Calculated properties

When a sodium–hydrogen defect pair (Na_Zn–Hᵢ) in zinc-blende ZnS in F4̄3m (net charge 0 e) is calculated with r2SCAN (remark: leaves out electrons in basins with no nucleus), the mean Bader charge on 3 S atoms at 2.5 Å from the defect centre is -1.02 e, the QTAIM charge of a single S atom 2.6 Å away from the defect centre is -0.37 e, the mean Bader charge on 3 Zn atoms at 3.8 Å from the defect centre is 0.91 e, the mean Bader charge on 2 Zn atoms at 3.9 Å from the defect centre is 0.94 e, the mean Bader charge on 3 Zn atoms at 4.0 Å from the defect centre is 0.94 e and the mean Bader charge on 3 S atoms at 4.3 Å from the defect centre is -0.97 e. We ran r2SCAN on one S atom captured by the Si monovacancy in molybdenum disilicide in I4/mmm (S adjacent to 5 Mo and 9 Si) and found that its Bader charge on S is -0.88 e and its sulfur atomic volume V from Bader partitioning is 14.8 Å³. We ran r²SCAN on r²SCAN+rVV10 geometries on an S atom (in SH; bonded to H, and to 2 In of the surface) of reacted H2S (split into SH (on In) and H (on O)) on bare bixbyite In2O3(111) (coverage 0.56 per nm²) (remark: other products may be lower) and found that its S Bader charge (ground state) is -0.52 e, its atoms-in-molecules (AIM) charge on S with the core vacancy present and its charge counted is -0.31 e and its number of electrons gained by the adsorbate on core-hole formation from Bader analysis, which overestimates the charge transfer is 0.39. We ran r2SCAN on an added sulfur atom in amorphous Ti₃₅Al₁₅N₅₀ (in one cell, at the most stable site, with nearby atoms Al 2.33, Ti 2.46, Ti 2.50, Ti 2.55, Ti 2.57, Ti 2.69 Å away) (remark: a most stable site has a host atom moved to another place, and a lower one may have been missed; a learned potential made the glass) and found that its Bader charge on S is -1.43 e, its S partial volume (approx.) is 13.7 Å³, its change in total magnetic moment of the supercell when S is added is -2.05 μB and its maximum atomic displacement in the host (occurring for N) is 3.29 Å. We ran r2SCAN on S on O's site next to Sr on Hf's site in monoclinic HfO2 in P21/c (charge +2, on the O site with 3 Hf at 2.04 to 2.14 Å, atom: S with 2 O at 1.65 to 1.66 Å, 4 Hf at 2.47 to 3.28 Å and 1 Sr at 3.00 Å, part of the defect) and found that its net Bader charge on S in the ground state is 1.06 e. We ran r²SCAN on r²SCAN+rVV10 geometries on an S atom (in a molecule with no bond to the surface; bonded to 3 O and C) of intact adsorbed MeSO3H on α-cristobalite SiO₂(101) surface with 2.4 OSi(CH3)3 and 2.4 OH groups per nm² (areal coverage of 0.61 per square nanometer) (remark: one of several forms of this termination) and found that its S Bader charge (ground state) is 3.19 e, its atoms-in-molecules (AIM) charge on S with the core vacancy present and its charge counted is 2.36 e and its number of electrons gained by the adsorbate on core-hole formation from Bader analysis, which overestimates the charge transfer is 0.09. When an S atom (in F4S, which has no bond to the surface; bonded to 4 F) of reacted SF6 (split into F4S (with no bond to the surface) and 2 × F (on Si)) on silicon (100) surface (2×1) whose dimers each carry one hydrogen atom and one NH₂ group, with all the groups on the same side of the row (areal coverage of 0.85 per square nanometer) is calculated with r²SCAN on r²SCAN+rVV10 geometries (remark: other products may be lower), the S Bader charge (ground state) is 2.57 e. When one S atom captured by the Ir monovacancy in iridium oxide in P4₂/mnm (sulfur with 3 O in its first coordination shell) is calculated with r2SCAN, the Bader charge on S is 2.24 e and the sulfur atomic volume V from Bader partitioning is 8.2 Å³.